First-principles data

Calculations on KCaBN2 (I-4m2) with N12 (remark: without LO-TO splitting) yield a top optical phonon of 1700 cm⁻¹.

With PBEsol, we obtain for SnTiGe2Te2 (P4mm) (remark: without LO-TO splitting) a top optical phonon of 215 cm⁻¹.